Computed values

Formula & Symmetry & Case & Functional & Remark & E$_{surf}$ [J/m²] \\
\hline
YFO orthoferrite & - & (001) surface, t$_{film}$ = 5.1 Å & HSE06 & doubtful: it includes the strain energy of another functional's geometry & 0.9 \\
YLaPS & R3m, no. 160 & (11$\bar{2}$0) surface, t$_{film}$ = 4.0 Å & r²SCAN & - & 1.2 \\
La2Pd2Te & P4/mbm & (100) surface, 7.8 Å film & r²SCAN & doubtful: it includes the strain energy of another functional's geometry & 1.0 \\
intermetallic MgY$_2$Au & P4/mmm, no. 123 & (110) surface, t$_{film}$ = 12.9 Å & HSE06 & doubtful: it includes the strain energy of another functional's geometry & 1.1 \\
intermetallic CuZn$_3$Ga & Cmcm, no. 63 & (010) surface, t$_{film}$ = 23.0 Å & r²SCAN & - & 1.0 \\
intermetallic Sc$_3$Ru$_2$Pt & P4/mmm, no. 123 & (101) surface, t$_{film}$ = 12.2 Å & r2SCAN+SOC & doubtful: it includes the strain energy of another functional's geometry & 2.2 \\
CuGe$_2$P$_3$ & Imm2, no. 44 & (010) surface, t$_{film}$ = 11.3 Å & r2SCAN+rVV10 & - & 1.1 \\
intermetallic ScHf$_2$Zn$_9$ & C2/m, no. 12 & (100) surface, t$_{film}$ = 8.4 Å & r2SCAN+SOC & doubtful: it includes the strain energy of another functional's geometry & 1.6 \\
Ti$_2$SnN (titanium tin nitride) & P6$_3$/mmc, no. 194 & (11$\bar{2}$0) surface, t$_{film}$ = 4.7 Å & LDA & doubtful: it includes the strain energy of another functional's geometry & 1.9 \\
intermetallic TiRh$_5$ & Cmmm, no. 65 & (100) surface, t$_{film}$ = 3.8 Å & BLYP & doubtful: it includes the strain energy of another functional's geometry & 1.8 \\
Sr2CuGaO3S & P4/nmm & (100) surface, 5.8 Å film & r²SCAN & - & 1.0 \\
Cd$_3$S$_2$Se & Cc, no. 9 & (010) surface, t$_{film}$ = 10.9 Å & r²SCAN & - & 0.4 \\
intermetallic Ag$_3$In$_2$Sn$_2$ & C2/m, no. 12 & (001) surface, t$_{film}$ = 9.6 Å & r2SCAN+SOC & doubtful: it includes the strain energy of another functional's geometry & 0.4 \\
intermetallic Rh$_5$Sn & C2/m, no. 12 & (010) surface, t$_{film}$ = 7.8 Å & r²SCAN & - & 2.1 \\
Sr3AgIn & Cmcm & (001) surface, 8.5 Å film & HSE06 & doubtful: it includes the strain energy of another functional's geometry & 0.5 \\
C40 vanadium disilicide & P6$_2$22, no. 180 & (11$\bar{2}$0) surface, t$_{film}$ = 9.8 Å & PBEsol & - & 2.5 \\
intermetallic Ag$_9$Cu & C2/m, no. 12 & (110) surface, t$_{film}$ = 11.2 Å & HSE06 & doubtful: it includes the strain energy of another functional's geometry & 1.0 \\
NdAlH$_6$ (neodymium aluminum hydride) & R$\bar{3}$m, no. 166 & (11$\bar{2}$0) surface, t$_{film}$ = 15.7 Å & PET-OMat-S (machine-learned potential) & - & 0.4 \\
intermetallic Nb$_4$Ru$_5$Ir & P$\bar{1}$, no. 2 & (001) surface, t$_{film}$ = 12.2 Å & r²SCAN & - & 2.8 \\
LaPt$_2$Ge (lanthanum platinum germanide) & Pnma, no. 62 & (100) surface, t$_{film}$ = 3.8 Å & r²SCAN & - & 1.2 \\
calcium dioxide & Pna2$_1$, no. 33 & (100) surface, t$_{film}$ = 7.0 Å & TM & doubtful: it includes the strain energy of another functional's geometry & 1.3 \\
intermetallic CaY$_2$Ru & P4/mmm, no. 123 & (110) surface, t$_{film}$ = 12.0 Å & r2SCAN+rVV10 & - & 1.1 \\
intermetallic Ta$_2$Al & I4$_1$/amd, no. 141 & (001) surface, t$_{film}$ = 6.5 Å & HSE06 & doubtful: it includes the strain energy of another functional's geometry & 2.3 \\
intermetallic Ti$_2$NbAl$_5$ & I4/mmm, no. 139 & (100) surface, t$_{film}$ = 3.9 Å & HISS & doubtful: it includes the strain energy of another functional's geometry & 2.0 \\
Zn$_2$MgS$_2$Te & Imm2, no. 44 & (100) surface, t$_{film}$ = 10.0 Å & LDA & doubtful: it includes the strain energy of another functional's geometry & 0.5 \\
intermetallic In$_4$Bi & C2/m, no. 12 & (010) surface, t$_{film}$ = 9.4 Å & HSE06 & doubtful: it includes the strain energy of another functional's geometry & 0.3 \\
intermetallic Ba$_2$Au$_2$Sn & Immm, no. 71 & (010) surface, t$_{film}$ = 9.6 Å & r2SCAN+SOC & doubtful: it includes the strain energy of another functional's geometry & 0.5 \\
intermetallic Ba$_5$Ca & Amm2, no. 38 & (110) surface, t$_{film}$ = 9.1 Å & HSE06 & doubtful: it includes the strain energy of another functional's geometry & 0.3 \\
intermetallic V$_2$MoCr & P4/mmm, no. 123 & (110) surface, t$_{film}$ = 6.3 Å & SevenNet-0 (machine-learned potential) & - & 3.0 \\
Ba2PtPd & P21/m & (010) surface, 4.6 Å film & PBEsol & - & 0.5 \\
CaIrNiP$_2$ (calcium iridium nickel phosphide) & I$\bar{4}$m2, no. 119 & (100) surface, t$_{film}$ = 5.9 Å & LDA & doubtful: it includes the strain energy of another functional's geometry & 1.3 \\
intermetallic Ti$_3$Nb$_2$Al$_2$ & R$\bar{3}$m, no. 166 & (0001) surface, t$_{film}$ = 6.7 Å & r²SCAN & - & 2.4 \\